Computed values

Sn4GeS4Se6 (P1), Sb substituting for Sn (site 4 of 4), 1 in 8
functional: HSE06+D3(BJ)
calculated maximum bandgap in the neighbourhood of the Fermi energy: 0.550 eV
calculated electronic gap between occupied and empty levels: 0.000 eV

Co$_{2}$Mo (Cmcm, no. 63), (001) surface, 6.1 Å film
functional: DFT-r2SCAN
net magnetization: 0.72 μ_B/atom

Au$_{14}$MnGe (Amm2, no. 38)
functional: DFT-r2SCAN
density of states N(E) averaged over approximately E$_{F}$ ± 0.4 eV: 0.338 states/eV per atom
spin polarization near E$_{F}$: -3.78 %
maximum local spin moment: 4.371 μB

PtBaN (P4$_{2}$/mmc, no. 131), neutral Pt monovacancy (V$_\text{Pt}$), 24-atom cell
functional: DFT-r2SCAN
density of states N(E) averaged over approximately E$_{F}$ ± 0.4 eV: 0.438 states/eV per atom

Zn$_{2}$SrAs$_{2}$ (I4/mmm, no. 139), (100) surface, 8.0 Å film
functional: DFT-HSE06
calculated minimum direct energy gap: 0.640 eV

HgNa$_{2}$K$_{2}$As$_{2}$ (R$\bar{3}$m, no. 166), (11$\bar{2}$0) surface, 5.3 Å film
functional: DFT-r2SCAN
surface energy: 0.25 J/m^2

Pt$_{4}$YGe (Pmma, no. 51), (001) surface, 13.7 Å film
functional: HISS
density of states N(E) averaged over approximately E$_{F}$ ± 0.2 eV: 0.283 states/eV per atom

AlZn$_{2}$Rh$_{4}$Hf (P4/mmm, no. 123), Ge substituting for Al (Ge$_\text{Al}$), 1 in 4
functional: DFT-r2SCAN
density of states N(E) averaged over approximately E$_{F}$ ± 0.4 eV: 0.204 states/eV per atom